Simulation summary

Calculations on MoO2Cl2 adsorbed on a full inhibitor layer of trimethoxy(propyl)silane (bound by Si(nPr)(OMe)3 → SiC6H15O3* + ½ H2; 1.4 per nm²), less one molecule per cell, on bare Co(0001) slab (slab cell with a surface area of 1.47 nm²) with r²SCAN+rVV10 yield a d(O_ads–Co_surf), shortest of 2.01 Å, a d(Mo_ads–Co_surf), shortest of 2.40 Å, a h(Mo) of the precursor above the uppermost heavy atom of the unperturbed layer of -1.8 Å and a Bader charge of the adsorbate of -1.31 e.